First-principles data

## N6 Ta3 Zr1 in #1
DFT (r2SCAN) results
density ρ: 9.03 g/cm^3
cohesive energy of the solid: 7.12 eV atom⁻¹
D(EF): 0.136 per eV per atom

## ordered Mg0.5Hg0.5Te in #156
r²SCAN+rVV10 results
density ρ: 5.85 g/cm^3
energy relative to competing phases: 15 meV per atom
cohesive energy of the solid: 2.47 eV atom⁻¹

## Ag1 Rb1 Se2 Te1 Zr1 in #63
r²SCAN+rVV10 results
density ρ: 5.51 g/cm^3
energy relative to competing phases: 54 meV per atom
cohesive energy of the solid: 4.09 eV atom⁻¹

## KU2Pt4 in Immm
DFT (r2SCAN) results
density ρ: 13.30 g/cm^3
energy relative to competing phases: 194 meV per atom
cohesive energy of the solid: 5.56 eV atom⁻¹
D(EF): 0.87 per eV per atom

## Ca8 Mn1 Nb1 O39 Ta10 Tl4 in #1
r²SCAN+U results
density ρ: 6.91 g/cm^3
energy relative to competing phases: 37 meV per atom

## B6 Yb1 in #221
DFT (r2SCAN) results
density ρ: 5.69 g/cm^3
cohesive energy of the solid: 6.09 eV atom⁻¹
D(EF): 0.246 per eV per atom
lab value: density = 5.538 g/cm³ (X-ray density, nominal MB6, X-ray lattice constants)

## Ba4 O10 Sn3 in #139
DFT (r2SCAN) results
density ρ: 6.91 g/cm^3
energy relative to competing phases: 0 meV per atom
cohesive energy of the solid: 5.25 eV atom⁻¹

## Ag2 Cd1 Ge1 Te4 in #82
r²SCAN+rVV10 results
density ρ: 5.97 g/cm^3
energy relative to competing phases: 6 meV per atom
cohesive energy of the solid: 2.89 eV atom⁻¹

## CsCl-type MnHg
DFT (r2SCAN) results
density ρ: 11.62 g/cm^3
cohesive energy of the solid: 1.80 eV atom⁻¹
D(EF): 0.458 per eV per atom

## Pd5 Te1 in #189
DFT (r2SCAN) results
density ρ: 11.45 g/cm^3
energy relative to competing phases: 15 meV per atom
cohesive energy of the solid: 3.99 eV atom⁻¹
D(EF): 0.65 per eV per atom

## Al5 Cu1 O9 in #147
DFT (r2SCAN) results
density ρ: 4.38 g/cm^3
energy relative to competing phases: 31 meV per atom
cohesive energy of the solid: 5.99 eV atom⁻¹

## Ca1 Ge3 O9 Th1 in #148
DFT (r2SCAN) results
density ρ: 6.37 g/cm^3
energy relative to competing phases: 53 meV per atom
cohesive energy of the solid: 5.78 eV atom⁻¹